DFT results

wurtzite GaN in P63mc, Fe on Ga's site next to interstitial N, charge 0, spin 2, about Cs symmetry, nucleus: Ga with 4 N at 1.94 to 1.96 Å, 3.18 Å from the atom with the most spin
functional: hybrid DFT (HSE06)
remark: the isotropic part lacks core polarization
⁶⁹Ga A-tensor eigenvalue of least magnitude: 2.80 MHz
intermediate-magnitude principal value of the ⁶⁹Ga hyperfine tensor: 2.98 MHz
⁶⁹Ga principal hyperfine coupling constant (largest in magnitude): 5.23 MHz